DFT results

1. Ba-Au-In-Sn compound BaAuInSn$_{2}$ (Imm2, orthorhombic): r²SCAN Ba-site V$_{zz}$ 3.57 ×10²¹ V/m², electric field gradient asymmetry η at the barium nucleus 0.36, Ba quadrupolar coupling constant C$_{Q}$ (absolute value) 20.3 MHz, highest Ba NQR frequency 10.4 MHz, In-site V$_{zz}$ 8.52 ×10²¹ V/m², electric field gradient asymmetry η at the indium nucleus 0.70
2. gallium aluminum telluride Ga$_{2}$AlTe$_{3}$ (C2/m, monoclinic): r2SCAN+rVV10 Al-site V$_{zz}$ -2.33 ×10²¹ V/m², electric field gradient asymmetry η at the aluminum nucleus 0.12, Al quadrupolar coupling constant C$_{Q}$ (absolute value) 8.25 MHz, highest Al NQR frequency 2.47 MHz
3. RbGePo$_{3}$ (P-1, triclinic): r2SCAN+rVV10 Rb-site V$_{zz}$ 1.82 ×10²¹ V/m², electric field gradient asymmetry η at the rubidium nucleus 0.78, Rb quadrupolar coupling constant C$_{Q}$ (absolute value) 5.89 MHz, highest Rb NQR frequency 3.23 MHz, Ge-site V$_{zz}$ -5.00 ×10²¹ V/m², electric field gradient asymmetry η at the germanium nucleus 0.79
4. potassium palladium gold oxide K$_{5}$PdAuO$_{2}$ (P4/mmm, tetragonal): r2SCAN+rVV10 O-site V$_{zz}$ 6.28 ×10²¹ V/m², electric field gradient asymmetry η at the oxygen nucleus 0.00, O quadrupolar coupling constant C$_{Q}$ (absolute value) 3.89 MHz, highest O NQR frequency 1.17 MHz